[r2SCAN ΔSCF on r2SCAN+rVV10 geometries] non-crystalline HfO₂ carrying 6.7 fluorine atoms per nm² of surface, surface Hf atom (bonded to 4 O and 2 F, and to O of the adsorbate; 3.3 Å below the adsorbate-free surface's top heavy atom) beside intact adsorbed H2O2, areal coverage of 0.84 per square nanometer (remark: its lab check passed, but had no case like this; one small patch, and a learned potential made the glass; the surface is metastable, as it has a lower form; a bond of the surface opens; less sure for a transition metal in a compound): Hf 4f7/2 BE shift from the substrate signal = 0.83 eV, initial-state contribution to the Hf 4f7/2 core-level shift relative to the substrate peak = 0.65 eV, ΔBE_final(Hf 4f7/2) vs. substrate peak = 0.18 eV